Computed values

r²SCAN gives the (01-12) face of BaZnO2 (space group P3121, No. 152) (remark: with the H2O split) an adsorption energy (E_ads) of H2O of -2.11 eV.